- tetragonal CaF₂HK [P4/mmm]: r²SCAN m* of holes parallel to the (001) plane 5.3 m_0, effective hole mass along the crystallographic c axis 0.57 m_0
- monoclinic Cs₂IO₆Rb₃ [C2/m]: r²SCAN mh* along [101] 4.4 m_0, mh* along [101̄] 11 m_0, hole effective mass along the b axis 25 m_0
- orthorhombic AlCrMgS₄ [Imma]: r²SCAN hole effective mass along [100] 0.55 m_0, effective hole mass along the crystallographic c axis 4.2 m_0, hole effective mass along the b axis 14 m_0
- Ac2HgO2S2 [P-3m1]: r²SCAN+rVV10 m* of holes parallel to the (001) plane 2.0 m_0, effective hole mass along the crystallographic c axis 1.7 m_0
- tetragonal C₁₀H₆Cl₆N₂Zn [P4̄b2]: r²SCAN+rVV10 effective hole mass along the crystallographic c axis 0.94 m_0
- rhombohedral AlCrS₆Sc₂ [R3]: r²SCAN m* of holes parallel to the (001) plane 1.3 m_0, effective hole mass along the crystallographic c axis 0.52 m_0
- CdNiF5 [C2/c]: r²SCAN+U effective hole mass along the crystallographic c axis 2.0 m_0, hole effective mass along the b axis 3.5 m_0
- monoclinic Te₅Ti [Cm]: r²SCAN+rVV10 hole effective mass along [100] 0.13 m_0, hole effective mass along the b axis 0.36 m_0, hole effective mass perpendicular to the ab plane 12 m_0
- Na2MnPuS4 [P2/m]: r²SCAN hole effective mass along the b axis 0.94 m_0, effective mass of holes in a direction inclined at 6° to [101] 1.1 m_0, effective mass of holes in a direction inclined at 3° to [101̄] 5.3 m_0
- trigonal Br₃Fr₂K [P3̄m1]: r²SCAN+rVV10 m* of holes parallel to the (001) plane 6.3 m_0, effective hole mass along the crystallographic c axis 3.5 m_0
- monoclinic Nb₂O₁₅Pb₂Se₄ [C2/c]: r²SCAN hole effective mass along the b axis 2.7 m_0, hole band mass in a direction inclined at 2° to [001] 8.4 m_0
- K2Mn2(P2O7)F2 [Pbcn]: r²SCAN+U effective hole mass along the crystallographic c axis 4.2 m_0